Compound & Symmetry & Theory & Density of states within about 0.2 eV of the Fermi level [states/eV per atom] \\
\hline
LiPt$_{7}$ & Fm$\bar{3}$m, cubic & MS2 & 1.054 \\